- H_i near the a-HfO₂/a-InGa₃Zn₂O₈ interface, 3.4 Å into the amorphous HfO2 from interface 2, bonded to 1 O at charge +1, bonded to 2 Hf at charge -1: HISS (remark: one site in one model; one charge is only metastable; the same calculation in HSE06 missed its lab check) E(+1/0) − E_V, with E_V of amorphous InGa₃Zn₂O₈ 5.93 eV, E(+1/-1) − E_V, with E_V of amorphous InGa₃Zn₂O₈ 4.25 eV
- near-interfacial V_O in an amorphous Al₂O₃/InGa₃Zn₂O₈ bilayer, both layers amorphous, 1.2 Å into the amorphous Al2O3 from interface 1: HSE (remark: one site in one model; a metastable level; includes a wider rearrangement of the stack; this method missed its lab check) E(+1/0) − E_V, with E_V of amorphous InGa₃Zn₂O₈ 2.69 eV